N7 Ti2 Zr5 (R-3m); DFT (r2SCAN); a-axis lattice constant 3.182 Å; c-axis lattice parameter 54.30 Å
As1 P1 Rh1 (P21/c); DFT (PBEsol); enthalpy of formation -0.65 eV atom⁻¹
HfAsO4F (C2/m), neutral As interstitial, 28-atom cell; B3LYP; calculated max. energy gap near E_F 2.176 eV; calculated energy of the lowest unoccupied state relative to the highest occupied state 2.176 eV; total spin moment per cell 1 μB; highest spin magnetic moment among all atomic sites 0.203 μB
Co2 Nb8 Rh1 Sb4 (I-42m); DFT (r2SCAN); density of states within about 0.4 eV of the Fermi energy 0.731 states/eV per atom
BeZnS2 (Pmn21), (010) surface, 14.5 Å film; DFT (PBEsol); calculated band-gap energy 2.68 eV
Cd1 S2 Te2 Zn3 (Pm), neutral tellurium-on-cadmium antisite, calculated in a cell of 32 atoms; revM06; calculated max. energy gap near E_F 3.108 eV; calculated energy of the lowest unoccupied state relative to the highest occupied state 3.108 eV
Nb14 Pt1 Ru1 (Cmmm); DFT (r2SCAN); density of states within about 0.4 eV of the Fermi energy 0.911 states/eV per atom
F4 K2 O2 Os1 (C2/m); DFT (LDA); average volume per atom 13.3 Å³/atom